With HISS, we obtain for a sheet of TaMoSe3Te a calculated largest gap near E$_{F}$ of 0.997 eV and a calculated electronic gap between occupied and empty levels of 0.637 eV.
Calculations on a neutral selenium antisite on the antimony site (Se$_{\mathrm{Sb}}$) (site 3 of 4) in a sheet of Bi$_{2}$Sb$_{4}$SeTe$_{8}$ (periodic cell with 30 atoms) with HSE06 (remark: doubtful: a missing or small moment may come from starting with too little spin, or none) yield a calculated largest gap near E$_{F}$ of 0.866 eV, a total spin magnetic moment of the cell of 0.000 Bohr magnetons and a largest on-site spin moment of 0.000 Bohr magnetons.
With BLYP, we obtain for iodine replacing selenium (I$_{\mathrm{Se}}$) in tetragonal BeSe$_{2}$Zn (P$\bar{4}$m2, tetragonal) (1/16 substitution) a calculated largest gap near E$_{F}$ of 2.252 eV and a calculated electronic gap between occupied and empty levels of 0.000 eV.
With HSE06, we obtain for Na substituting for Ca in antiperovskite Ca3SnO (Pm-3m) (8.33% Na) a calculated largest gap near E$_{F}$ of 0.371 eV and a calculated electronic gap between occupied and empty levels of 0.000 eV.